Computed values

Within r²SCAN molecular dynamics, the recoil ejection of SiF(OH) from the surface of reconstructed amorphous SiO2 with OH, plus 0.7 HF per nm² (whole SiF(OH) group kicked along the outward surface normal, 2 Si–O bonds to the surface, group's Si atom 2.58 Å below the topmost atom, 1.45 nm² cell, 0 K) (remark: not checked against measurements; a learned potential made the glass) is found to have an estimated outward kinetic energy of the ejected SiFO(OH) after a recoil of 15.68 eV of 0.44 eV.